DFT (r2SCAN) run on Mn₄YLa₃Si₄ [No. 99] finished: mass per unit volume = 5.39 g/cm3, E_compound − E_competing phases = 10 meV per atom, cohesive energy of the solid = 4.57 eV atom⁻¹, DOS at the Fermi level = 0.27 per eV per atom
DFT (r2SCAN) run on cubic spinel Zn₂GeO₄, (2 1 1) surface finished: surface energy per unit area = 1.31 J/m2